Simulation summary

formula & space group & method & average Drude plasma frequency [eV] \\
\hline
monoclinic nickel silicide Ni$_7$Si$_3$ & C2/m & r2SCAN, from the Fermi surface & 3.78 \\